r2SCAN-L run on magnesium chromium molybdenum oxide (MgCrMoO6) in Cm finished: total magnetic moment per atom = 0.22 μB/atom
DFT (r2SCAN) run on BaAl4 intermetallic in I4/mmm (remark: without LO-TO splitting) finished: maximum zone-center phonon frequency (no LO-TO splitting) = 329 cm^-1
PET-OMat-S (machine-learned potential) run on Pd3Ni3GeSi5 in P4mm finished: VRH shear modulus G = 51.83 GPa, modulus of elasticity (Hill average) = 139.6 GPa, elastic constant C11 = 168.7 GPa, elastic constant C12 = 146.8 GPa, elastic constant C13 = 116.1 GPa, elastic constant C33 = 291.0 GPa
DFT (r2SCAN) run on niobium cobalt silicide (Nb2Co4Si3) in P-3m1, same cell size and shape as Nb2Co4Al3 finished: N(E) within ~0.2 eV of E_F = 0.411 states/eV per atom, electron spin polarization in an energy window around E_F = -8.29 %, maximum atom-resolved spin moment = 1.401 Bohr magnetons
DFT (LDA) run on lead sulphide in R3m finished: calculated VBM–CBM gap = 1.23 eV [experiment: PbS (Fm-3m): band gap 0.41 eV (direct)]
optB88-vdW run on Mn4GeTe5 in R-3m (remark: not the ground state) finished: total magnetic moment per atom = 1.89 μB/atom
DFT-PBEsol run on In4Al2P3Sb2As in R3, -1.5% biaxial strain in the (10-10) plane finished: strain energy = 4.089 meV per atom, average in-plane stress (tensile positive) = -1.630 GPa
PET-MAD-S 1.6 (machine-learned potential) run on PdPbF6 in R-3m finished: bulk modulus B_0 = 66 GPa
hybrid DFT (HSE06) run on sodium osmium chloride (Na2OsCl6) in R-3, biaxially strained by -0.5% in the (0001) plane (remark: doubtful) finished: calculated VBM–CBM gap = 1.49 eV
PET-OMat-S (machine-learned potential) run on yttrium nickel arsenide (Y3Ni4As4) in Immm finished: enthalpy of formation = -0.94 eV atom⁻¹
MACE-MPA-0 (machine-learned potential) run on Cu2NiSiSe4 in Pmn21 finished: bulk modulus B_0 = 65 GPa
hybrid DFT (HSE06) run on R-niobia in C2/m, ε_[001] = +1.2%, uniaxial finished: average transverse strain = -0.189 %
DFT (r2SCAN) run on IrNi11 intermetallic in P-62m finished: total magnetic moment per atom = 0.71 μB/atom
SevenNet-l3i5 (machine-learned potential) run on vanadium nitride (V6N) in P-31m (remark: without LO-TO splitting) finished: maximum zone-center phonon frequency (no LO-TO splitting) = 444 cm^-1
DFT (r2SCAN) run on Ba3Sc2Cr2As2O5 in I4/mmm finished: length of lattice vector a = 4.171 Å, cell length c = 28.96 Å, ρ = 5.509 g/cc, mean nearest-neighbor separation = 2.352 Å, distance from arsenic to the closest atom in its first coordination shell = 2.556 Å, first-shell As bond distance (max.) = 2.556 Å
MACE-MPA-0 (machine-learned potential) run on Sc5Sb4Te in Immm finished: bulk modulus B_0 = 64 GPa